First-principles data

Task: estimate the MPB, on r²SCAN with the gap of HSE06 result for monoclinic Hf3 O12 Sn4 Ti1 (space group Pm, #6).
Answer: smallest centre-to-centre separation of a waveguide pair at λ = 633 nm 781 nm

Task: estimate the r2SCAN meta-GGA result for the (101) surface of ZnGa2S4 (space group P-42m).
Answer: E_surf 0.60 J m-2